Computed values

DFT-r2SCAN predicts that Zr<sub>6</sub>CuBi<sub>2</sub> (P-62m, No. 189) (r2SCAN structure) has a mean Fermi velocity of 3.03 ×10⁵ m/s. LAK on r2SCAN geometries gives an O atom (bonded to 2 Ga and 1 Zn at 1.85 to 1.94 Å) in Ga-Zn-O in the amorphous phase (Ga:Zn at. ratio 1:1) (defect-free, quenched sample 1) (remark: such values missed their lab check; a learned potential made the glass) a quadrupole coupling C_Q of ¹⁷O of 4.38 MHz. harmonic transition-state theory on optB88-vdW//rev-vdW-DF2 gives RhCl(CO)<sub>2</sub>* dissociation into RhCl(CO)* and CO* on Rh(111) with 6.0 preadsorbed NH per nm² (1.01 nm² cell) (remark: the same calculation in rev-vdW-DF2 missed its lab check on clean surfaces' barriers; the layer rearranges into a higher form than its reference, and a lower one may exist; may be too fast, as any rise to the separated fragments isn't counted) a log10 of the forward rate constant in s⁻¹ (200 °C) of 8.9, a log10 of the forward rate constant in s⁻¹ (300 °C) of 9.6, a log10 of the forward rate constant in s⁻¹ (400 °C) of 10.1 and a log10 of the reaction probability per collision from the gas (300 °C, if the layer doesn't block it) of 0.0. PBE0-D3(BJ)/SMD//B3LYP-D4 gives HF-induced splitting of SiH<sub>2</sub>(OH)-Ge(GeH<sub>3</sub>)<sub>3</sub> (SiGe model cluster) at its Si–Ge bond under aqueous conditions (3 further explicit waters, etchant at 1 mol/L, associative path) (remark: this method missed its lab check; in ωB97M-V/SMD it lies below a neighboring minimum, so is no barrier from that side) a Gibbs energy of the second transition state relative to the separated reactants (Si-Ge breaks, 25 °C) of 51.3 kJ/mol. a collision-limit estimate on ωB97M-V//PBE0-D3(BJ) gives the gas-phase reaction [Be(OiPr)2]2 → 2 Be(OiPr)2 (remark: not checked against measurements) a log10 of an upper bound on the high-pressure rate constant in s⁻¹ (200 °C) of -4.7, a log10 of an upper bound on the high-pressure rate constant in s⁻¹ (300 °C) of -0.1 and a log10 of an upper bound on the high-pressure rate constant in s⁻¹ (400 °C) of 3.2. DFT-PBEsol gives randomly placed Ru atoms on Ta sites in tantalum(IV) carbide (Fm-3m, No. 225) (2.9 per 100 lattice sites, or 6% of the Ta sites) a density of 14.3 g/cm³ and a volume change from the perfect crystal with as many sites (uncertain by 0.5 points or more) of -0.4 %. r2SCAN+rVV10//rev-vdW-DF2 gives CCCCC* → CCCC* + C* on Si-terminated CoSi<sub>2</sub>(111) (remark: the same calculation in rev-vdW-DF2 missed its lab check; the surface itself rearranges; the barrier may be far too high, as the path may not begin at the reactant's lowest pose) an activation barrier from the adsorbed reactant of 1.38 eV. r2SCAN + spin-orbit coupling predicts that TaZn<sub>2</sub> (P6<sub>3</sub>/mmc, No. 194) (r2SCAN structure) has a mean Fermi velocity of 3.97 ×10⁵ m/s.